First-principles data

Compound	Case	Method	Remark	Result
clean, 2×1-reconstructed (001) face of silicon	band of the umbrella of SiH3 bonded to Si (mixed with the wag of SiH2 bonded to C and Si; one mode per cell) at the reacting site after the step Si2H6(g) → Si2H5* + H* (at the two atoms of one dimer (bare Si and bare C)), 2.4 nm² supercell	PBEsol	not checked against measurements; the product may have lower forms; rough, from few k-points	infrared intensity per cell, sum of the two in-plane polarizations 23 km/mol
hydroxylated m-HfO2(-111) (2.3 terminal OH and 2.3 μ-OH per nm²)	band of the skeletal bend at Hf bonded to five O (mixed with the Hf-O stretch of O bonded to C and two Hf; the lower in wavenumber of 2 such; 2 modes per cell) at the reacting site after the step O-H* + Hf(OMe)4 → O-Hf(OMe)3* + MeOH, 1.3 nm² supercell	rev-vdW-DF2	not checked against measurements; the product may have lower forms; less sure, as it couples to atoms that were held	out-of-plane IR intensity per cell 15 km/mol
α-cristobalite SiO2(101) with 4.9 single silanols per nm²	band of the rock of SiH2 bonded to I and O (mixed with the twist of SiH2 bonded to I and O; skeletal bend at SiH2 bonded to I and O; one mode per cell) at the reacting site after the step O-H* + SiH2I2 → O-SiH2I* + HI, 1.6 nm² cell	PBEsol	not checked against measurements; the product may have lower forms; rough, from few k-points	infrared intensity per cell, sum of the two in-plane polarizations 18 km/mol
otherwise H-covered Ge(001)-2×1, with its top layer of Si	band of the bend of SiH bonded to Cl and two Ge (mixed with the wag of SiH2 bonded to two Ge; the lower in wavenumber of 2 such; one mode per cell) at the reacting site before the step Cl* + H* → HCl(g) (with both atoms from the first of two neighbouring top atoms that aren't dimerised (SiH-Cl and SiH-H); each site atom also has an outer H), 2.6 nm² supercell	PBEsol	not checked against measurements; rough, from few k-points	infrared intensity per cell, sum of the two in-plane polarizations 2000 km/mol
hydroxylated α-Al2O3(0001) surface with 15.3 bridging OH groups per nm²	band of the Al-O stretch of OH bonded to two Al and Hf (mixed with the skeletal bend at Al bonded to six O; motion of the slab's own bonds; one mode per cell) at the reacting site after the step O-H* + HfI4 → O-HfI3* + HI, 1.4 nm² supercell	r2SCAN+rVV10	not checked against measurements; the product may have lower forms; less sure, as it couples to atoms that were held	out-of-plane IR intensity per cell 35 km/mol
β-Si3N4(0001) with 6.0 NH2 and 6.0 NH per nm²	band of the scissor of CH2 bonded to C and Si (one mode per cell) at the reacting site after the step N-H* + Si(nPr)Cl3 → N-Si(nPr)Cl2* + HCl, 1.5 nm² cell	PBEsol	not checked against measurements; the product may have lower forms; rough, from few k-points	infrared intensity per cell, sum of the two in-plane polarizations 0.5 km/mol
GaN(0001) surface with 75% of the surface Ga sites terminated by NH2 and 25% by NH3	band of the rock of NH2 bonded to Ga (mixed with the wag of NH2 bonded to Ga; the 2nd highest in wavenumber of 3 such; 4 modes per cell), 1.0 nm² supercell	PBEsol	not checked against measurements; the slab has an unscreened polarization field	out-of-plane IR intensity per cell 3.2 km/mol